reaction Rh(Me-amd)(CO)2(g) + 2 (CH3)2NNH2(g) → Rh(s) + 2 CH3NCH2(g) + 4 HCN(g) + 2 CO(g) + 11/2 H2(g), Me-amd: N,N'-dimethylacetamidinate by RPBE//rev-vdW-DF2 (remark: this method missed its lab check, putting depositions too far uphill) → reaction energy without zero-point or thermal corrections 7.24 eV, ΔG_rxn (200 °C, each gas at 1 bar) -1.49 eV, ΔG_rxn (300 °C, each gas at 1 bar) -2.95 eV, ΔG_rxn (400 °C, each gas at 1 bar) -4.43 eV
the reaction RuF5(g) + 5/3 NH3(g) → Ru(s) + 5/6 N2(g) + 5 HF(g) by r2SCAN+rVV10//rev-vdW-DF2 (remark: this method missed its lab check, putting depositions too far uphill) → reaction energy without zero-point or thermal corrections -2.39 eV, ΔG_rxn (200 °C, each gas at 1 bar) -4.48 eV, ΔG_rxn (300 °C, each gas at 1 bar) -4.87 eV, ΔG_rxn (400 °C, each gas at 1 bar) -5.27 eV
reaction MoF5(g) + 5/2 H2(g) → Mo(s) + 5 HF(g) by r2SCAN+rVV10//rev-vdW-DF2 (remark: this method missed its lab check, putting depositions too far uphill) → reaction energy without zero-point or thermal corrections 0.85 eV, ΔG_rxn (200 °C, each gas at 1 bar) 0.22 eV, ΔG_rxn (300 °C, each gas at 1 bar) 0.02 eV, ΔG_rxn (400 °C, each gas at 1 bar) -0.18 eV
reaction Ir(MeCp)(cod)(g) + 28 H2O(g) → Ir(s) + 14 CO2(g) + 75/2 H2(g), cod: 1,5-cyclooctadiene by optB88-vdW//rev-vdW-DF2 (remark: this method missed its lab check, putting depositions too far uphill) → reaction energy without zero-point or thermal corrections 11.43 eV, ΔG_rxn (200 °C, each gas at 1 bar) -6.92 eV, ΔG_rxn (300 °C, each gas at 1 bar) -9.36 eV, ΔG_rxn (400 °C, each gas at 1 bar) -11.90 eV
reaction 2 Ni(acac)2(g) + 8 Al(CH3)2Cl(g) → Ni2Al3(s) + 4 Al(acac)Cl2(g) + Al(CH3)3(g) + 13 CH3(g), acac: acetylacetonate by rev-vdW-DF2 (remark: this method missed its lab check, putting depositions too far uphill) → reaction energy without zero-point or thermal corrections 11.80 eV, ΔG_rxn (200 °C, each gas at 1 bar) 6.25 eV, ΔG_rxn (300 °C, each gas at 1 bar) 5.32 eV, ΔG_rxn (400 °C, each gas at 1 bar) 4.39 eV